compound; case; theory; remark; Bader charge of W (ground state) [e]; Bader charge of W (with the core hole, counting its charge) [e]
uncovered (110) face of tungsten; "surface W atom (bonded to 10 W, and to C of the adsorbate; level with the adsorbate-free surface's top heavy atom) beside intact adsorbed Ta(NMe2)5, coverage 0.88 × 10¹⁴ cm⁻²"; r2SCAN on r2SCAN+rVV10 geometries; "partly dissociated, with a bond stretched by over 18%; at best metastable, as a reacted form is lower"; 0.05; -0.53